reaction Mo((CH3)3CN)2* → Mo((CH3)3CN)* + (CH3)3CN* on Mo/Si-terminated tetragonal MoSi2(110) / harmonic transition-state theory on optB88-vdW//rev-vdW-DF2 (remark: the same calculation in rev-vdW-DF2 missed its lab check on barriers) / log10 of the forward rate constant in s⁻¹ (200 °C): -1.4 / log10 of the forward rate constant in s⁻¹ (300 °C): 1.1 / log10 of the forward rate constant in s⁻¹ (400 °C): 2.9 / log10 of the backward rate constant in s⁻¹ (300 °C, per site at unit coverages): 5.0
reaction SiH3N(CH3)2* → N(CH3)2* + SiH3* on Ni-terminated δ-Ni2Si(100) (axes b < a < c) precovered with 3.8 N(CH3)2 per nm², 1.05 nm² of surface per periodic cell / harmonic transition-state theory on RPBE//rev-vdW-DF2 (remark: the surface itself rearranges; the layer rearranges into a higher form than its reference, and a lower one may exist; the barrier may be too high, as the path starts above the reactants' lowest state; may be too fast, as any rise to the separated fragments isn't counted; the reactant is unbound in this method, so this means little) / log10 of the forward rate constant in s⁻¹ (200 °C): -12.8 / log10 of the forward rate constant in s⁻¹ (300 °C): -8.6 / log10 of the forward rate constant in s⁻¹ (400 °C): -5.6
reaction Rh(EtCp)(chd)* + O* → Rh(EtCp)* + cyclo[CH(O)CHCH2CH2CHCH]* on Rh(211) precovered with 7.9 O per nm², 1.78 nm² cell, chd: 1,3-cyclohexadiene / harmonic transition-state theory on RPBE//rev-vdW-DF2 (remark: the layer rearranges into a higher form than its reference, and a lower one may exist; an adsorbate's ring lies on the surface, and has nearly left its metal; the barrier may be too high, as the path starts above the reactants' lowest state; the barrier may be too low, as DFT didn't follow the whole path; DFT didn't follow the whole path; may be too fast, as any rise to the separated fragments isn't counted) / log10 of the forward rate constant in s⁻¹ (200 °C, per site at unit coverages): -17.8 / log10 of the forward rate constant in s⁻¹ (300 °C, per site at unit coverages): -12.3 / log10 of the forward rate constant in s⁻¹ (400 °C, per site at unit coverages): -8.5
MoBr4* → MoBr3* + Br* on Mo(110) already carrying 3.6 × 10¹⁴ C2H5/cm², 1.12 nm² of surface per periodic cell / harmonic transition-state theory on r2SCAN+rVV10//rev-vdW-DF2 (remark: the same calculation in rev-vdW-DF2 missed its lab check on clean surfaces' barriers; an adsorbed state may be short-lived; the saddle has no imaginary mode on a rigid slab; an earlier saddle may be higher; may be too fast, as any rise to the separated fragments isn't counted; further bonds break past the saddle) / log10 of the forward rate constant in s⁻¹ (200 °C): 9.0 / log10 of the forward rate constant in s⁻¹ (300 °C): 9.7 / log10 of the forward rate constant in s⁻¹ (400 °C): 10.1
elementary step SiH2Br* → SiH2* + Br* on the Si-terminated (210) surface of HfSi (cell with b < c < a) / harmonic transition-state theory on optB88-vdW//rev-vdW-DF2 (remark: the same calculation in rev-vdW-DF2 missed its lab check on barriers) / log10 of the forward rate constant in s⁻¹ (200 °C): 8.4 / log10 of the forward rate constant in s⁻¹ (300 °C): 9.1 / log10 of the forward rate constant in s⁻¹ (400 °C): 9.6 / log10 of the backward rate constant in s⁻¹ (300 °C, per site at unit coverages): 5.9
reaction Ir(EtCp)(chd)* → Ir(chd)* + (EtCp)* on Ir(111) precovered with 5.6 NH per nm², 1.61 nm² cell, chd: 1,3-cyclohexadiene / harmonic transition-state theory on rev-vdW-DF2 (remark: this method missed its lab check on clean surfaces' barriers; the layer rearranges into a lower form than its reference; counts from the reactant's rearranged layer; the top may be too high, as its layer is in a higher form than the reactant's; the search may have missed a lower arrangement of the layer; the path may rise further; only an estimate, as no saddle converged; may be too fast, as any rise to the separated fragments isn't counted) / log10 of the forward rate constant in s⁻¹ (200 °C): -3.2 / log10 of the forward rate constant in s⁻¹ (300 °C): -0.4 / log10 of the forward rate constant in s⁻¹ (400 °C): 1.6
the reaction Ru(cymene)(tmm)* → Ru(cyclo[C(C(CH3)2)CHCHC(CH3)CHCH])(tmm)* + H* on Ru(0001) precovered with 1.9 tmm per nm², 1.59 nm² cell, cymene: p-cymene, tmm: trimethylenemethane / harmonic transition-state theory on r2SCAN+rVV10//rev-vdW-DF2 (remark: the same calculation in rev-vdW-DF2 missed its lab check on clean surfaces' barriers; the barrier may be too high, as the path starts above the reactants' lowest state; may be too fast, as any rise to the separated fragments isn't counted) / log10 of the forward rate constant in s⁻¹ (200 °C): 6.6 / log10 of the forward rate constant in s⁻¹ (300 °C): 7.5 / log10 of the forward rate constant in s⁻¹ (400 °C): 8.2
SiH3N(CH3)2* dissociation to SiH2N(CH3)2* + H* on the (111) face of Si-terminated NiSi2 carrying 5.2 CH2CHCH2 per nm², 1.15 nm² of surface per periodic cell / harmonic transition-state theory on optB88-vdW//rev-vdW-DF2 (remark: the same calculation in rev-vdW-DF2 missed its lab check on clean surfaces' barriers; the surface itself rearranges; the layer has a lower arrangement that the search missed; the search may have missed a lower arrangement of the layer; the barrier may be too low, as DFT didn't follow the whole path; may be too fast, as any rise to the separated fragments isn't counted) / log10 of the forward rate constant in s⁻¹ (200 °C): -9.6 / log10 of the forward rate constant in s⁻¹ (300 °C): -5.9 / log10 of the forward rate constant in s⁻¹ (400 °C): -3.2
formation of CH2CHCH* and H* from CH2CHCH2* on the Al/Rh-terminated RhAl(110) slab with AlCl preadsorbed at a surface density of 5.9 nm⁻², 1.01 nm² of surface per periodic cell / harmonic transition-state theory on RPBE//rev-vdW-DF2 (remark: an adsorbed state may be short-lived; a lower path, on which other bonds change too, may exist; only an estimate, as no saddle converged) / log10 of the forward rate constant in s⁻¹ (200 °C): -0.3 / log10 of the forward rate constant in s⁻¹ (300 °C): 2.1 / log10 of the forward rate constant in s⁻¹ (400 °C): 3.6 / log10 of the backward rate constant in s⁻¹ (300 °C, per site at unit coverages): 13.1
the reaction Al(C2H5)3* → Al(C2H5)2* + C2H5* on Al-terminated γ-TiAl(110) precovered with 7.3 Br per nm², 1.37 nm² cell / harmonic transition-state theory on rev-vdW-DF2 (remark: this method missed its lab check on clean surfaces' barriers; the surface itself rearranges; the layer has a lower arrangement that the search missed; the saddle has no imaginary mode on a rigid slab; may include a further rebuilding of the surface; the saddle is mainly another motion than the bond's breaking; may be too fast, as any rise to the separated fragments isn't counted) / log10 of the forward rate constant in s⁻¹ (200 °C): 8.2 / log10 of the forward rate constant in s⁻¹ (300 °C): 8.9 / log10 of the forward rate constant in s⁻¹ (400 °C): 9.5
reaction Al(C2H5)2(hfac)* → Al(C2H5)(hfac)* + C2H5* on Al/Cu-terminated η2-CuAl(001) (axes b < c < a), hfac: hexafluoroacetylacetonate / harmonic transition-state theory on optB88-vdW//rev-vdW-DF2 (remark: the same calculation in rev-vdW-DF2 missed its lab check on barriers) / log10 of the forward rate constant in s⁻¹ (200 °C): 6.0 / log10 of the forward rate constant in s⁻¹ (300 °C): 7.1 / log10 of the forward rate constant in s⁻¹ (400 °C): 7.9 / log10 of the backward rate constant in s⁻¹ (300 °C, per site at unit coverages): 0.0 / log10 of the reaction probability per collision from the gas (300 °C): 0.0
the reaction SiH3CH2CHCH2* → SiH2CH2CHCH2* + H* on Ni/Si-terminated NiSi(010) (axes b < a < c) / harmonic transition-state theory on rev-vdW-DF2 (remark: this method missed its lab check on barriers) / log10 of the forward rate constant in s⁻¹ (200 °C): 12.2 / log10 of the forward rate constant in s⁻¹ (300 °C): 12.4 / log10 of the forward rate constant in s⁻¹ (400 °C): 12.5 / log10 of the backward rate constant in s⁻¹ (300 °C, per site at unit coverages): 9.6 / log10 of the reaction probability per collision from the gas (300 °C): 0.0
elementary step Mo(cyclo[CCHCHCHCHCH])* → Mo* + cyclo[CCHCHCHCHCH]* over Mo5Si3(110) with Si termination / harmonic transition-state theory on rev-vdW-DF2 (remark: this method missed its lab check on barriers; DFT didn't follow the whole path; the saddle is mainly another motion than the bond's breaking) / log10 of the forward rate constant in s⁻¹ (200 °C): -10.8 / log10 of the forward rate constant in s⁻¹ (300 °C): -6.5 / log10 of the forward rate constant in s⁻¹ (400 °C): -3.5 / log10 of the backward rate constant in s⁻¹ (300 °C, per site at unit coverages): 5.1
the reaction AlHF* → AlH* + F* on Al-terminated NiAl(100) / harmonic transition-state theory on r2SCAN+rVV10//rev-vdW-DF2 (remark: the same calculation in rev-vdW-DF2 missed its lab check on barriers) / log10 of the forward rate constant in s⁻¹ (200 °C): 6.6 / log10 of the forward rate constant in s⁻¹ (300 °C): 7.5 / log10 of the forward rate constant in s⁻¹ (400 °C): 8.2 / log10 of the backward rate constant in s⁻¹ (300 °C, per site at unit coverages): 5.0
the reaction CH3C(CH2)OH* → CH3C(CH2)O* + H* on Pt(111) / harmonic transition-state theory on RPBE//rev-vdW-DF2 / log10 of the forward rate constant in s⁻¹ (200 °C): 5.3 / log10 of the forward rate constant in s⁻¹ (300 °C): 6.5 / log10 of the forward rate constant in s⁻¹ (400 °C): 7.4 / log10 of the backward rate constant in s⁻¹ (300 °C, per site at unit coverages): 5.0 / log10 of the reaction probability per collision from the gas (300 °C): -8.5
Si3H8* → SiH3SiH2SiH2* + H* on CoSi2(111), Si-terminated, 3.4 acac nm⁻² precoverage, 1.49 nm² cell, acac: acetylacetonate / harmonic transition-state theory on optB88-vdW//rev-vdW-DF2 (remark: the same calculation in rev-vdW-DF2 missed its lab check on clean surfaces' barriers; the layer has a lower arrangement that the search missed) / log10 of the forward rate constant in s⁻¹ (200 °C): -3.6 / log10 of the forward rate constant in s⁻¹ (300 °C): -1.0 / log10 of the forward rate constant in s⁻¹ (400 °C): 0.8 / log10 of the reaction probability per collision from the gas (300 °C, if the layer doesn't block it): -13.2